r2SCAN predicts that Heusler ScCo2Sn (+3% biaxial strain in the (001) plane, other dimensions held) has a softest optical mode frequency at q = 0 (negative if unstable) of 150.0 cm^-1.

LDA gives K2RuO2Cl4 (I4/mmm) a softest optical mode frequency at q = 0 (negative if unstable) of -99.89 cm^-1.

HSE06 predicts that zincblende magnesium selenide (+1.5% biaxial strain in the (111) plane) has a softest optical mode frequency at q = 0 (negative if unstable) of 263.4 cm^-1.

PBEsol gives antiperovskite La3AlC a softest optical mode frequency at q = 0 (negative if unstable) of -163.7 cm^-1.